Computed values

Cu2In2SeS3 [C2] by PBEsol => cell length a 12.47 Å, lattice parameter b 5.553 Å, lattice parameter c 5.552 Å
Ge$_3$H, nanosheet by PBEsol => electron affinity χ 4.03 eV